Calculated properties

| Compound | Space group | Case | Functional | Remark | Result |
|---|---|---|---|---|---|
| gaseous C4F10 | - | name: decafluorobutane | binary-encounter-Bethe (BEB) theory on G0W0 levels//ωB97X-D3(BJ) | not checked against measurements | k_ion (Maxwellian electrons, kBT = 2 eV) 2.5e-17 m³/s; k_ion (Maxwellian electrons, kBT = 3 eV) 4.8e-16 m³/s; k_ion (Maxwellian electrons, kBT = 5 eV) 6.5e-15 m³/s; k_ion (Maxwellian electrons, kBT = 10 eV) 5.9e-14 m³/s |
| Si–O bond cleavage in Si(OSiH3)(OH)2-OSiH3 (a cluster model of SiO2) by HF2⁻ in aqueous solution | - | no additional explicit waters, 1 M etchant, associative pathway | LC-ωPBE-D3(BJ)/SMD//B3LYP-D4 | this method missed its lab check; with so few waters the barrier may be far off | Gibbs free energy barrier at 25 °C (largest rise from the reactants or any preceding minimum) 41.3 kJ mol⁻¹; per-bond log10 TST rate (rate in s⁻¹) for 1 M etchant at T = 25 °C 5.6 |
| gas-phase ligand exchange between Ta(CH3)3Cl2 and GeH4 to form TaH(CH3)2Cl2 and GeH3CH3 | - | - | transition-state theory with Eckart tunneling on ωB97M-V//ωB97X-D3(BJ) | not checked against measurements | decadic logarithm of the reaction rate constant in cm³ per molecule per second at 100 °C in the high-pressure limit -35.7; decadic logarithm of the reaction rate constant in cm³ per molecule per second at 200 °C in the high-pressure limit -31.2; decadic logarithm of the reaction rate constant in cm³ per molecule per second at 300 °C in the high-pressure limit -28.2; decadic logarithm of the reaction rate constant in cm³ per molecule per second at 400 °C in the high-pressure limit -26.1 |
| Ti54N36O10 (amorphous) | - | quenched from the melt | r2SCAN on PBEsol geometries | one sample is partly crystalline; a learned potential made the glass | density of states at the Fermi level 0.47 states/(eV atom) |
| α-calcium fluoride | - | Pt in an interstitial position (Pt_i) | DD-RSH-CAM | a lower state may be missing; the guest may have taken a host atom's site; a further charge may be stable; the carriers may be the host's own; a charge may not be stable; this method missed its lab check | highest stable charge q 4 e |
| reaction Ir(EtCp)(chd)* → Ir(EtCp)* + chd* on Ir(211) precovered with 7.7 CO per nm² | - | 1.82 nm² cell, chd: 1,3-cyclohexadiene | rev-vdW-DF2 | the barrier may be far too high, as the path may not begin at the reactant's lowest pose; the saddle has no imaginary mode on a rigid slab | dTS(Ir-C), breaking bond 2.58 Å; net Bader charge of the adsorbate at the transition state 0.31 e; change in forward activation energy on including zero-point energy -0.10 eV |
| Si3N4 on the polar faces of Al0.25Ga0.75N | - | N dangling bond (backed by two Si and one Ga) (charge +1; 1.3 Å into the amorphous Si3N4 from the interface at the metal face (0001) of Al0.25Ga0.75N; nearest its centre are N at 0.0 Å, Si at 1.7 Å and Si at 1.8 Å) in a stack | PBEsol on HSE06 geometries | atoms' shifts narrowly missed their lab check; one small model of the interface; includes a wider rearrangement of the stack | defect-induced N 1s BE shift in the initial-state approximation (one atom, 3.2 Å from the defect center) 0.62 eV; defect-induced Al 2p BE shift in the initial-state approximation (one atom, 3.4 Å from the defect center) 0.10 eV; defect-induced Si 2p BE shift in the initial-state approximation (one atom, 3.5 Å from the defect center) 0.14 eV; defect-induced N 1s BE shift in the initial-state approximation (one atom, 3.5 Å from the defect center) 0.40 eV |
| non-crystalline In–Ga–Zn oxide with [In]:[Ga]:[Zn] = 5:1:6 | - | Zn atom (neighbours O at 1.97, 2.00 and 2.08 Å; H at 1.66 Å; nearest metal Zn at 3.00 Å; 1.66 Å from the defect) at an O vacancy holding one H (charge -1; as H on metal; the missing O was bonded to 1 In, 1 Ga and 2 Zn; nearest metals Ga at 1.5 Å, Zn at 1.9 Å, In at 2.0 Å, Zn at 2.7 Å and Zn at 2.8 Å) | HSE06 ΔSCF on r2SCAN geometries | not checked against measurements; a learned potential made the glass; it may ionize in a larger cell; metals trap two of the electrons, and in HSE06 such forms are almost never as stable as charge +1; without the cell's charged background, about 0.2 eV higher per unit of positive charge | Zn 2p XPS binding energy shift vs. the mean over Zn atoms in the defect-free film 0.06 eV |
| alpha-aluminum oxide | - | Mo-on-Al substitution (Mo_Al), charge +2, spin 1/2, about C1 symmetry, nucleus: Mo with 6 O at 1.81 to 2.02 Å, part of the defect and with the most spin | DD-PBE0 on HSE06 geometries | - | local spin population from Voronoi analysis 0.792 electrons |
| gaseous Sc(OMe) | - | name: methoxoscandium | binary-encounter-Bethe (BEB) theory on G0W0 levels//ωB97X-D3(BJ) | not checked against measurements | total electron-impact ionization cross section at the peak 10.2 Å²; peak position of the electron-impact ionization cross section 64 eV |
| 4H-silicon carbide | - | complex formed by a Mg-on-Si substitution and Si on the C site (Mg_Si–Si_C), 4H polytype, charge -1, spin 1/2, on the quasi-cubic site of C and the quasi-cubic site of Si, about C3v symmetry, nucleus: C with 4 Si at 1.92 to 1.95 Å and 1 Mg at 2.41 Å, 4.82 Å from the atom with the most spin | DFT-HSE06 | - | carbon-13 contact hyperfine coupling 20.8 MHz; axial component b of the carbon-13 hyperfine tensor (A∥ = a + 2b) 0.31 MHz; local spin population from Voronoi analysis 0.004 electrons; local s-channel spin population (PAW-sphere projection) 0.003 electrons; integrated p spin density inside the atomic PAW sphere 0.001 electrons |
| Mo at the coincidence-site interface formed by Rh(111) and wurtzite-type AlN(000-1) with N termination | - | 1 solute per 0.75 nm², 4:3 surface unit cell match, twist angle 30°, AlN strain -0.1% and -0.1% | RPBE | not checked against measurements; an idealized interface, with no sites tried inside the AlN | min E_seg vs. substitutional solute in bulk Rh (E_seg < 0: segregation favored) -0.23 eV |
| In-substituted Pbca HfO2 (antipolar orthorhombic), In/(all cations) = 6.25%, compensating O vacancy site fraction = 1.56% | - | epitaxially strained to the (111) plane of the polar phase at 0% biaxial strain, in its own lowest-energy orientation, single Hf30In2O63 SQS | HSE06 on r2SCAN+rVV10 geometries | not checked against measurements | calculated E_gap (counting any defect levels) 5.3 eV |
| α-cristobalite SiO2(101) with a single-silanol density of 4.9 nm⁻² | - | reaction O-AlMe2* + Me2NNH2 → O-AlMe(NHNMe2)* + CH4 (co-reactant's ligand exchange; following O-H* + AlMe3 → O-AlMe2* + CH4; the grafted Al is bonded to one O and one OH of the surface), in-plane supercell area of 1.63 nm² | RPBE//r2SCAN+rVV10 | not checked against measurements | reaction energy at the best site found, after byproduct desorption and relative to the separated reactants -0.54 eV; reaction energy ΔE from non-interacting reactants to adsorbed products, desorption not included -0.33 eV |
| tungsten disulfide (WS2) | - | struck S lattice atom, 2H structure, 3-fold W coordination, 150 atoms per simulation cell, 0 K, r2SCAN+rVV10 lattice, initial velocity ≈3° from [000-1] and 128° from one of the atom's outgoing bond vectors, along a line missing the W 4.7 Å ahead by 0.2 Å, single 9.09 eV recoil event | RPBE on r2SCAN geometries | not checked against measurements | maximum potential energy along the trajectory relative to the perfect crystal 8.20 eV |
| hydroxyl-covered wurtzite-type ZnO(0001) bearing 5.6 bridge-bonded OH groups per square nanometer | - | surface Zn atom (bonded to 3 O, and to O of the adsorbate; 1.2 Å below the adsorbate-free surface's top heavy atom) beside reacted iPrOH (split into C3H7O (on Zn) and H (on O)), 0.92 nm⁻² coverage | PBEsol ΔSCF on r2SCAN+rVV10 geometries | the slab has an unscreened polarization field; the slab's own field lowers the top's lines by roughly 0.2 eV against the substrate's; other products may be lower | EB(Zn 2p3/2) − EB(substrate Zn 2p3/2) 0.10 eV |
| amorphous SiO2 capped with amorphous Al2O3 | - | O atom (bonded to 3 Al at 1.74 to 1.95 Å; 2.7 Å from the defect's centre; 3.2 Å into the amorphous Al2O3 from the interface) at an O vacancy with added 2 H (charge 0; 0.8 Å into the amorphous Al2O3 from the interface) in a stack | PBEsol ΔSCF on HSE06 geometries | atoms' shifts narrowly missed their lab check; one small model of the interface | O 1s core-level shift relative to the same atom in the defect-free structure 0.20 eV; O 1s chemical shift due to initial-state effects, relative to the same atom in the defect-free system 0.36 eV; screening part of the defect-induced O 1s core-level shift (same atom, with vs. without the defect) -0.16 eV |
| Al3Ti | I4/mmm | antisite disorder, D022 structure, long-range order parameter 0.89, where 1 is ordered and 0 random, begun with parallel moments, atoms at rest, averaged over directions | r2SCAN + Kubo-Greenwood on PBEsol geometries | not checked against measurements; this functional tends to overestimate metals' moments; relaxed without spin | spin-resolved residual resistivity for spin aligned with the starting magnetization 200 micro-ohm cm; residual electrical resistivity of the down-spin subband alone (initial moments taken as spin up) 200 micro-ohm cm |
| Pca2₁ ZrO2 with La on 6.25% and Ta on 6.25% of the cation sites | - | (001) thin film, +2% epitaxial strain, one Zr28La2Ta2O64 SQS supercell, lowest unconstrained path found for ferroelectric switching of 32 f.u. | DFT (LDA) | not checked against measurements; the path passes a structure below both polar states; its saddle is one of uniform reversal | polarisation switching barrier 18.3 meV per formula unit |
| hexagonal La2O3 | P-3m1 | C on O's site, net spin 1 μB at charge +1 and 2 μB at charge 0, in a metastable form at charge 0 | HISS | one charge is never the lowest (negative U); the host also self-traps holes; such values missed their lab check | emission linewidth at 0 K for hole capture by the 0 charge state 0.45 eV |
| aluminum arsenide (AlAs) | - | H in an interstitial position (H_i), spin magnetic moments of 0 and 1 μB in charge states +1 and 0, respectively | HISS | one charge is never the lowest (negative U); this method missed its lab check | (1+/0) defect level above the top of the valence band 1.91 eV; (1+/0) defect level below the bottom of the conduction band 0.47 eV |
| gas-phase ligand exchange NbH3Cp2 + AlCl3 → NbH3CpCl + AlCpCl2 | - | - | r2SCAN-D4//ωB97X-D3(BJ) | not checked against measurements | ΔHTS (298 K, singlet, step 2 of 2, vs. separated reactants) 46.5 kJ mol⁻¹ |
| the reaction ZrCp2* → Zr(cyclo[CCHCHCHCH])(Cp)* + H* on Al-terminated D023-ZrAl3(110) | - | - | harmonic transition-state theory on optB88-vdW//rev-vdW-DF2 | the same calculation in rev-vdW-DF2 missed its lab check on barriers | 200 °C forward rate constant, log10(k/s⁻¹) 4.0; 300 °C forward rate constant, log10(k/s⁻¹) 5.4; 400 °C forward rate constant, log10(k/s⁻¹) 6.5 |
| amorphous In2O3 (a-In2O3) | - | In atom (with a share of the trapped electrons; neighbours O at 2.08, 2.08, 2.19 and 2.25 Å; nearest metal In at 2.88 Å; 1.7 Å from the defect) at an O vacancy (charge 0; the missing O was bonded to 4 In; nearest metals In at 1.7 Å, In at 2.2 Å, In at 2.3 Å, In at 2.6 Å and In at 3.8 Å) | DFT-r2SCAN | such values missed their lab check, which had only other elements; a learned potential made the glass; it may ionize in a larger cell; includes a lasting rearrangement of the glass; the sign means little, as η is near 1 | C_Q (e²qQ/h) of ¹¹⁵In -179 MHz; η (EFG) 0.90 |